Simulation summary

When Sr2PbO6S (space group No. 36) is calculated with r²SCAN, the calculated density is 5.00 g/cc, the decomposition energy ΔEd (compound minus competing phases) is 45 meV atom⁻¹ and the cohesive energy is 4.89 eV/atom. We ran r²SCAN on FeSbSe (space group P21/c) and found that its calculated density is 7.90 g/cc, its decomposition energy ΔEd (compound minus competing phases) is 137 meV atom⁻¹ and its cohesive energy is 3.38 eV/atom. Experiment gives it a density of 7.65 g/cm³ (arsenopyrite type, 298 K, X-ray density). When K2MoO6Te (space group No. 160) is calculated with r²SCAN, the calculated density is 4.25 g/cc, the decomposition energy ΔEd (compound minus competing phases) is 64 meV atom⁻¹ and the cohesive energy is 4.52 eV/atom. We ran r²SCAN on intermetallic Ti2RuOs (space group No. 225) and found that its calculated density is 11.06 g/cc, its decomposition energy ΔEd (compound minus competing phases) is -2 meV atom⁻¹, its cohesive energy is 6.77 eV/atom and its density of states at the Fermi level is 0.19 per eV per atom. When ZnGe2P2Se2 (space group No. 6) is calculated with optB86b-vdW, the calculated density is 4.53 g/cc and the decomposition energy ΔEd (compound minus competing phases) is 133 meV atom⁻¹. When KZn4As3 (potassium zinc arsenide) (space group No. 166) is calculated with r²SCAN, the calculated density is 5.00 g/cc. When intermetallic Pt3Tl2Pb (space group No. 191) is calculated with r²SCAN+rVV10, the calculated density is 15.21 g/cc, the decomposition energy ΔEd (compound minus competing phases) is 128 meV atom⁻¹, the cohesive energy is 4.45 eV/atom and the density of states at the Fermi level is 0.51 per eV per atom. When FeP4 (space group C2221) is calculated with r²SCAN, the calculated density is 4.24 g/cc, the decomposition energy ΔEd (compound minus competing phases) is 27 meV atom⁻¹ and the cohesive energy is 3.97 eV/atom. Measurements on it find a density of 4.22 g/cm³ (orthorhombic high-pressure (p), 298 K, X-ray density). When BaNi2Sb2 (space group I4/mmm) is calculated with r²SCAN, the calculated density is 7.21 g/cc, the decomposition energy ΔEd (compound minus competing phases) is 20 meV atom⁻¹, the cohesive energy is 3.87 eV/atom and the density of states at the Fermi level is 0.54 per eV per atom. When intermetallic Na2SrPb (space group No. 194) is calculated with r²SCAN+rVV10, the calculated density is 4.04 g/cc, the decomposition energy ΔEd (compound minus competing phases) is 66 meV atom⁻¹, the cohesive energy is 2.16 eV/atom and the density of states at the Fermi level is 0.02 per eV per atom. When W3NiB3 (space group Cmcm) is calculated with r²SCAN+rVV10, the calculated density is 14.93 g/cc, the decomposition energy ΔEd (compound minus competing phases) is -8 meV atom⁻¹, the cohesive energy is 7.45 eV/atom and the density of states at the Fermi level is 0.28 per eV per atom. We ran r²SCAN on ZnAl2GeO6 (space group R3) and found that its calculated density is 5.27 g/cc, its decomposition energy ΔEd (compound minus competing phases) is 70 meV atom⁻¹ and its cohesive energy is 5.46 eV/atom. We ran r²SCAN on B2S3 (space group No. 167) and found that its calculated density is 2.06 g/cc, its decomposition energy ΔEd (compound minus competing phases) is 91 meV atom⁻¹ and its cohesive energy is 4.65 eV/atom. Measurements on B2S3 (amorphous) find a density of 1.55 g/cm³ (298 K). Measurements on B2S3 (phase not stated) find a cohesive energy of 4.4 eV per atom (heats of formation). We ran r²SCAN on intermetallic Cu4Be3Al (space group No. 229) and found that its calculated density is 6.08 g/cc, its decomposition energy ΔEd (compound minus competing phases) is 68 meV atom⁻¹, its cohesive energy is 3.93 eV/atom and its density of states at the Fermi level is 0.21 per eV per atom. We ran r²SCAN on intermetallic PaTaTc2 (space group No. 225) and found that its calculated density is 14.08 g/cc, its decomposition energy ΔEd (compound minus competing phases) is 207 meV atom⁻¹, its cohesive energy is 6.96 eV/atom and its density of states at the Fermi level is 0.76 per eV per atom. When La2SiCl2 (space group R-3m) is calculated with r²SCAN+D4, the calculated density is 4.03 g/cc and the decomposition energy ΔEd (compound minus competing phases) is 23 meV atom⁻¹. When Mg2Ba2SeS3 (space group No. 8) is calculated with r²SCAN+rVV10, the calculated density is 3.88 g/cc, the decomposition energy ΔEd (compound minus competing phases) is 34 meV atom⁻¹ and the cohesive energy is 4.53 eV/atom. When intermetallic CaMgPt (space group No. 139) is calculated with PBEsol, the calculated density is 6.64 g/cc and the density of states at the Fermi level is 0.45 per eV per atom. We ran r²SCAN+rVV10 on Tl5Te3 (space group I4/mcm) and found that its calculated density is 9.19 g/cc, its decomposition energy ΔEd (compound minus competing phases) is -28 meV atom⁻¹, its cohesive energy is 2.75 eV/atom and its density of states at the Fermi level is 0.31 per eV per atom. When it is measured, the density is 9.29 g/cm³ (Cr5B3 type, X-ray density, X-ray diffraction). We ran r²SCAN+rVV10 on BiInSe2 (bismuth indium selenide) (space group No. 123) and found that its calculated density is 7.44 g/cc, its decomposition energy ΔEd (compound minus competing phases) is 145 meV atom⁻¹, its cohesive energy is 3.02 eV/atom and its density of states at the Fermi level is 0.33 per eV per atom. When intermetallic Lu2Ir2Be (space group No. 71) is calculated with PBEsol, the calculated density is 14.20 g/cc and the density of states at the Fermi level is 0.37 per eV per atom. We ran r²SCAN+rVV10 on KScO2 (space group P63/mmc) and found that its calculated density is 3.57 g/cc and its cohesive energy is 5.80 eV/atom. In the lab, KScO2 (α-NaFeO2 type, R-3m) shows a density of 3.46 g/cm³ (powder). We ran r²SCAN on Lu4Ir2Sb3 (lutetium iridium antimonide) (space group No. 164) and found that its calculated density is 10.59 g/cc, its decomposition energy ΔEd (compound minus competing phases) is 102 meV atom⁻¹, its cohesive energy is 5.35 eV/atom and its density of states at the Fermi level is 0.36 per eV per atom. We ran r²SCAN+rVV10 on KInBr2 (space group P4/mmm) and found that its calculated density is 3.72 g/cc, its decomposition energy ΔEd (compound minus competing phases) is 33 meV atom⁻¹ and its cohesive energy is 2.96 eV/atom.